Rb$_4$Ag$_2$SbAs (No. 38)
functional: r2SCAN+rVV10
11 component of the elastic stiffness tensor in Voigt notation: 29.0 GPa
12 component of the elastic stiffness tensor in Voigt notation: 7.0 GPa
13 component of the elastic stiffness tensor in Voigt notation: 20.8 GPa
22 component of the elastic stiffness tensor in Voigt notation: 42.4 GPa
23 component of the elastic stiffness tensor in Voigt notation: 10.8 GPa
33 component of the elastic stiffness tensor in Voigt notation: 37.0 GPa

Y$_4$CoGa$_3$ (No. 25)
functional: DFT-r2SCAN
11 component of the elastic stiffness tensor in Voigt notation: 81.4 GPa
12 component of the elastic stiffness tensor in Voigt notation: 60.8 GPa
13 component of the elastic stiffness tensor in Voigt notation: 50.7 GPa
22 component of the elastic stiffness tensor in Voigt notation: 118 GPa
23 component of the elastic stiffness tensor in Voigt notation: 42.1 GPa
33 component of the elastic stiffness tensor in Voigt notation: 109 GPa

Ba$_3$Ga$_8$ (No. 71)
functional: DFT-r2SCAN
44 component of the elastic stiffness tensor in Voigt notation: 33.3 GPa
55 component of the elastic stiffness tensor in Voigt notation: 37.6 GPa
66 component of the elastic stiffness tensor in Voigt notation: 30.7 GPa

YAg (No. 63)
functional: DFT-r2SCAN
remark: elastically unstable
44 component of the elastic stiffness tensor in Voigt notation: 21.0 GPa
55 component of the elastic stiffness tensor in Voigt notation: 32.3 GPa
66 component of the elastic stiffness tensor in Voigt notation: -2.6 GPa

La$_2$BiRhO$_6$ (No. 14)
functional: DFT-r2SCAN
11 component of the elastic stiffness tensor in Voigt notation: 208 GPa
12 component of the elastic stiffness tensor in Voigt notation: 162 GPa
13 component of the elastic stiffness tensor in Voigt notation: 106 GPa
22 component of the elastic stiffness tensor in Voigt notation: 245 GPa
23 component of the elastic stiffness tensor in Voigt notation: 116 GPa
33 component of the elastic stiffness tensor in Voigt notation: 219 GPa

CoFe$_2$Se$_4$ (No. 12)
functional: DFT-r2SCAN
46 component of the elastic stiffness tensor in Voigt notation: 18.8 GPa

As$_2$OS$_2$ (No. 1)
functional: r2SCAN+rVV10
45 component of the elastic stiffness tensor in Voigt notation: -2.7 GPa
46 component of the elastic stiffness tensor in Voigt notation: -2.0 GPa
56 component of the elastic stiffness tensor in Voigt notation: 6.4 GPa

SrNb6Sn6 (P6/mmm)
functional: DFT-r2SCAN
11 component of the elastic stiffness tensor in Voigt notation: 226 GPa
12 component of the elastic stiffness tensor in Voigt notation: 81.6 GPa
13 component of the elastic stiffness tensor in Voigt notation: 59.5 GPa
33 component of the elastic stiffness tensor in Voigt notation: 189 GPa
44 component of the elastic stiffness tensor in Voigt notation: 69.6 GPa

Cu8ZnAl2 (P-1)
functional: DFT-r2SCAN
44 component of the elastic stiffness tensor in Voigt notation: 70.6 GPa
55 component of the elastic stiffness tensor in Voigt notation: 41.7 GPa
66 component of the elastic stiffness tensor in Voigt notation: 63.1 GPa
14 component of the elastic stiffness tensor in Voigt notation: -16.6 GPa
15 component of the elastic stiffness tensor in Voigt notation: -33.5 GPa
16 component of the elastic stiffness tensor in Voigt notation: -16.8 GPa

ZnAl$_4$S$_7$ (No. 31)
functional: r2SCAN+rVV10
44 component of the elastic stiffness tensor in Voigt notation: 15.1 GPa
55 component of the elastic stiffness tensor in Voigt notation: 22.0 GPa
66 component of the elastic stiffness tensor in Voigt notation: 10.9 GPa

La$_4$Cu$_2$N (No. 12)
functional: DFT-r2SCAN
11 component of the elastic stiffness tensor in Voigt notation: 66.8 GPa
12 component of the elastic stiffness tensor in Voigt notation: 38.8 GPa
13 component of the elastic stiffness tensor in Voigt notation: 38.9 GPa
22 component of the elastic stiffness tensor in Voigt notation: 78.7 GPa
23 component of the elastic stiffness tensor in Voigt notation: 45.0 GPa
33 component of the elastic stiffness tensor in Voigt notation: 87.1 GPa

Sr$_2$IrInN (No. 123)
functional: DFT-r2SCAN
11 component of the elastic stiffness tensor in Voigt notation: 99.0 GPa
12 component of the elastic stiffness tensor in Voigt notation: 12.0 GPa
13 component of the elastic stiffness tensor in Voigt notation: 46.3 GPa
33 component of the elastic stiffness tensor in Voigt notation: 323 GPa
44 component of the elastic stiffness tensor in Voigt notation: 35.9 GPa
66 component of the elastic stiffness tensor in Voigt notation: 0.8 GPa

Hf3Ni2Rh2As4 (Pm)
functional: DFT-r2SCAN
11 component of the elastic stiffness tensor in Voigt notation: 219 GPa
12 component of the elastic stiffness tensor in Voigt notation: 113 GPa
13 component of the elastic stiffness tensor in Voigt notation: 113 GPa
22 component of the elastic stiffness tensor in Voigt notation: 224 GPa
23 component of the elastic stiffness tensor in Voigt notation: 127 GPa
33 component of the elastic stiffness tensor in Voigt notation: 251 GPa

CdSb2 (P-3m1)
functional: r2SCAN+rVV10
11 component of the elastic stiffness tensor in Voigt notation: 79.6 GPa
12 component of the elastic stiffness tensor in Voigt notation: 27.1 GPa
13 component of the elastic stiffness tensor in Voigt notation: 40.0 GPa
33 component of the elastic stiffness tensor in Voigt notation: 67.1 GPa
44 component of the elastic stiffness tensor in Voigt notation: 28.4 GPa
14 component of the elastic stiffness tensor in Voigt notation: -15.1 GPa

Y$_2$GaAl$_2$ (No. 12)
functional: DFT-r2SCAN
46 component of the elastic stiffness tensor in Voigt notation: -2.0 GPa

Y3CoBi (P21/m)
functional: r2SCAN+rVV10
46 component of the elastic stiffness tensor in Voigt notation: -0.7 GPa

Pr5As2O10Cl (C2/m)
functional: DFT-r2SCAN
44 component of the elastic stiffness tensor in Voigt notation: 17.0 GPa
55 component of the elastic stiffness tensor in Voigt notation: 41.9 GPa
66 component of the elastic stiffness tensor in Voigt notation: 50.1 GPa
15 component of the elastic stiffness tensor in Voigt notation: 11.6 GPa
25 component of the elastic stiffness tensor in Voigt notation: 2.3 GPa
35 component of the elastic stiffness tensor in Voigt notation: 13.8 GPa

AgAu$_2$Zn (No. 123)
functional: DFT-r2SCAN
11 component of the elastic stiffness tensor in Voigt notation: 145 GPa
12 component of the elastic stiffness tensor in Voigt notation: 116 GPa
13 component of the elastic stiffness tensor in Voigt notation: 126 GPa
33 component of the elastic stiffness tensor in Voigt notation: 139 GPa
44 component of the elastic stiffness tensor in Voigt notation: 49.2 GPa
66 component of the elastic stiffness tensor in Voigt notation: 30.4 GPa

beta-NaFeO2-type MgSiN$_2$
functional: DFT-r2SCAN
11 component of the elastic stiffness tensor in Voigt notation: 332 GPa
12 component of the elastic stiffness tensor in Voigt notation: 151 GPa
13 component of the elastic stiffness tensor in Voigt notation: 76.0 GPa
22 component of the elastic stiffness tensor in Voigt notation: 321 GPa
23 component of the elastic stiffness tensor in Voigt notation: 117 GPa
33 component of the elastic stiffness tensor in Voigt notation: 340 GPa

Zr$_6$IrN (No. 2)
functional: DFT-r2SCAN
44 component of the elastic stiffness tensor in Voigt notation: 71.1 GPa
55 component of the elastic stiffness tensor in Voigt notation: 64.2 GPa
66 component of the elastic stiffness tensor in Voigt notation: 35.1 GPa
14 component of the elastic stiffness tensor in Voigt notation: -0.1 GPa
15 component of the elastic stiffness tensor in Voigt notation: 8.8 GPa
16 component of the elastic stiffness tensor in Voigt notation: 12.0 GPa

MgTeO$_3$ (No. 62)
functional: DFT-r2SCAN
11 component of the elastic stiffness tensor in Voigt notation: 184 GPa
12 component of the elastic stiffness tensor in Voigt notation: 49.6 GPa
13 component of the elastic stiffness tensor in Voigt notation: 51.5 GPa
22 component of the elastic stiffness tensor in Voigt notation: 150 GPa
23 component of the elastic stiffness tensor in Voigt notation: 67.9 GPa
33 component of the elastic stiffness tensor in Voigt notation: 174 GPa

Ti$_2$Ta$_3$Nb$_2$ (No. 12)
functional: DFT-r2SCAN
44 component of the elastic stiffness tensor in Voigt notation: 40.0 GPa
55 component of the elastic stiffness tensor in Voigt notation: 48.6 GPa
66 component of the elastic stiffness tensor in Voigt notation: 39.9 GPa
15 component of the elastic stiffness tensor in Voigt notation: 9.2 GPa
25 component of the elastic stiffness tensor in Voigt notation: -1.9 GPa
35 component of the elastic stiffness tensor in Voigt notation: -2.1 GPa

RbSm(CO$_3$)$_2$ (No. 15)
functional: DFT-r2SCAN
46 component of the elastic stiffness tensor in Voigt notation: 1.6 GPa

CuMg(SO$_4$)$_2$ (No. 14)
functional: DFT-r2SCAN
11 component of the elastic stiffness tensor in Voigt notation: 111 GPa
12 component of the elastic stiffness tensor in Voigt notation: 64.6 GPa
13 component of the elastic stiffness tensor in Voigt notation: 33.3 GPa
22 component of the elastic stiffness tensor in Voigt notation: 168 GPa
23 component of the elastic stiffness tensor in Voigt notation: 49.0 GPa
33 component of the elastic stiffness tensor in Voigt notation: 103 GPa